## NaScSe2 (R-3m)
PBEsol results
B0: 47 GPa

## NiPt₃Al₄ (No. 229)
PBEsol results
B0: 194 GPa

## Ru₄AlSi₃ (No. 229)
PET-OMAD-S (machine-learned potential) results
B0: 237 GPa

## TiNbCP (No. 123)
PBE results
B0: 197 GPa